Computed values

reconstructed bare monoclinic HfO₂(001) with O then replaced by 2 F at 2.8 per nm², recoil ejection of HfF2 from the surface, single trajectory, E_recoil = 21.6 eV, HfF₂ with its bridging ligands kicked collectively along the outward normal, 4 Hf–O + 2 F–Hf bonds to the surface, Hf depth 1.21 Å below the top atom, cell area 1.06 nm², 0 K, leaving fragment = kicked atoms + ligands still attached − any lost by r2SCAN molecular dynamics => magnetization inside the outgoing fragment's atomic spheres at 13.4 fs 0.00 Bohr magnetons, magnetization inside the outgoing fragment's atomic spheres at 24.27 fs 0.00 Bohr magnetons, magnetization inside the outgoing fragment's atomic spheres at 38.31 fs 0.00 Bohr magnetons, magnetization inside the outgoing fragment's atomic spheres at 55.64 fs 0.00 Bohr magnetons, magnetization inside the outgoing fragment's atomic spheres at 73.23 fs 0.00 Bohr magnetons, magnetization inside the outgoing fragment's atomic spheres at 92.89 fs 0.00 Bohr magnetons